Calculated properties

Task: estimate the LDA result for AlMn [No. 123] (-1.5% uniaxial strain along [001]).
Answer: density of states within about 0.2 eV of the Fermi level 0.693 states/eV per atom, mean Fermi velocity 3.966 10⁵ m/s, spin polarisation near the Fermi level -37.57 %, largest spin moment on one atom 1.975 μB, energy relative to the unstrained cell 0.516 meV/atom and uniaxial stress, positive in tension -0.710 GPa
In the lab, unstrained AlMn (τ, P4/mmm) shows an ordered moment of 1.94 μB (for Mn).